Simulation summary

Formula & Method & log₁₀ of the valence-band hole concentration in cm⁻³ & Thermal ionisation energy of the acceptor [eV] & log10 of the compensating charge density in e/cm³ & Common logarithm of the solubility per cubic centimeter & Supersaturation Δμ [eV] \\
\hline
CuBr, doped with 10^18 cm⁻³ Na, grown at 250 °C with anion share 0.7 & VASP (PBEsol with hybrid band edges) & 15.44 & 0.238 & 19.56 & 18.28 & -0.0293 \\